Simulation summary

r²SCAN gives Mn2Pd5Si [Pbam, #55] (remark: not the ground state) a net moment of 1.22 μB/atom.